aqueous-phase [SnF(H2O)3]+, distorted seesaw, singlet by B3LYP-D4/C-PCM with no outer waters -> Sn-F distance 2.040 Å, minimum Sn–O(H2O) bond distance 2.349 Å, longest Sn–O(aqua) distance 2.474 Å
initially bare Si0.5Ge0.5(100), with buckled dimers (p(2×2)), after adsorbing 6.5 HF per nm², removal of one surface atom as GeF4(g), cell area 1.23 nm² by r²SCAN+rVV10 (remark: not checked against measurements; a rebuilt layer, which a real surface needn't reach; an upper bound; one random arrangement of the alloy) -> removal energy of the most easily removed site found, with surface species providing any ligands 6.57 eV
the reaction Rh(hfac)(CO)2(g) + 5/4 O2(g) → Rh(s) + CF3CHO(g) + 3/2 CF2O(g) + 1/2 CO2(g) + 3 CO(g), hfac: hexafluoroacetylacetonate by ωB97M-V with measured sublimation enthalpies (remark: this method missed its lab check) -> ΔH_r at 298 K -3.79 eV
H loss from CH3C(CH)N* to give CH2C(CH)N* and H* on the Si-terminated (10-11) facet of hexagonal-phase MoSi2 by harmonic transition-state theory on r²SCAN+rVV10//rev-vdW-DF2 (remark: the same calculation in rev-vdW-DF2 missed its lab check on barriers) -> log10 k_fwd (s⁻¹) at 200 °C 2.5, log10 k_fwd (s⁻¹) at 300 °C 4.2, log10 k_fwd (s⁻¹) at 400 °C 5.5, lg(k_rev/s⁻¹) at 300 °C, site-normalised, unit coverages 5.1
fully passivated Si(100)-2×1 with one OH on each dimer atom along one side of the row and one H on each along the other, band of the rock of CH3 bonded to Si (the highest in wavenumber of 3 such; 3 modes per cell) at the reacting site after the step O-H* + SiMe3(NMe2) → O-SiMe3* + HNMe2, simulation cell of 1.2 nm² by DFT (PBEsol) (remark: not checked against measurements; the product may have lower forms; rough, from few k-points) -> IR intensity per cell summed over both in-plane directions 320 km/mol
cubic iridium [Fm-3m], Cl trapped at a vacancy, chlorine with 9 Ir in its first coordination shell by r²SCAN+rVV10 on rescaled r²SCAN geometries (remark: not checked against measurements; the small cell strains the interstitial, raising its energy) -> E_b of interstitial Cl to the vacancy (no ZPE, E_b > 0 for attraction) 5.74 eV, Cl–vacancy binding energy (relative to interstitial Cl, positive for attraction, with r2SCAN ZPE correction) 5.80 eV
Hf0.5Zr0.5O2 (polar orthorhombic Pca2₁) doped with Ca on 3.12% of the cation sublattice and charge-balanced by vacancies on 1.56% of O sites, (001) film, -3% biaxial strain, Zr16Hf15CaO63 SQS cell, single domain, axis 1 = long axis, axis 3 ∥ P (fluorite reference) by DFT-LDA (remark: not checked against measurements) -> elastic stiffness constant C44 88 GPa, elastic stiffness constant C55 97 GPa, elastic stiffness constant C66 141 GPa
tetragonal copper dialuminide [I4/mcm], randomly placed interstitial N atoms, N_defects/N_sites = 6.2/100, static ions, directional average by r²SCAN + Kubo-Greenwood on PBEsol geometries (remark: not checked against measurements) -> ρ_0 55.9 uOhm cm, ratio of residual resistivity ρ_0 to defect content 9.0 μΩ cm per % of sites